Calculated properties

AlNi (Pm3̄m, No. 221), (111) equi-biaxial tensile straining with free Poisson relaxation perpendicular to the plane
functional: PBEsol
remark: not checked against measurements; in r2SCAN an instability sets in before the peak
ideal biaxial strength (first peak of the true stress): 29.8 GPa
engineering biaxial strain at the peak stress: 18 %

MnP-type RhSi, single-crystalline, (001) top surface, in-plane current with I ⟂ [010], specularity parameter p = 0 at all surfaces
functional: r²SCAN + a Boltzmann size-effect model
remark: not checked against measurements; its bulk resistivity comes from a calculation that missed its lab check
square-wire resistivity at 295 K (5 nm wide): 605 μΩ cm
square-wire resistivity at 295 K (10 nm wide): 416 μΩ cm
square-wire resistivity at 295 K (20 nm wide): 325 μΩ cm